r2SCAN with HSE06's shift predicts that a-SiAlYON (21.7 at.% Si, 10.3 at.% Al, 6.1 at.% Y, 49.5 at.% O and 12.4 at.% N) (remark: a learned potential made the glass) has a theoretical Tauc gap of 5.40 eV and a refractive index at 633 nm of 1.746.
r2SCAN with HSE06's shift gives a-Se-Sb (5 at.% Sb, balance Se) (remark: a learned potential made the glass; this method failed a lab check: Tauc gap, between like materials) a theoretical Tauc gap of 1.45 eV.